DFT results

## CoSO₄ (No. 62)
r2SCAN+U results
average on-site harmonic force constant for cobalt: 166 N/m
average on-site harmonic force constant for sulfur: 1222 N/m
average on-site harmonic force constant for oxygen: 371 N/m

## Y₃In₃ZrTe₈ (No. 166)
r2SCAN+rVV10 results
average on-site harmonic force constant for yttrium: 99 N/m
average on-site harmonic force constant for indium: 28 N/m
average on-site harmonic force constant for zirconium: 104 N/m
average on-site harmonic force constant for tellurium: 77 N/m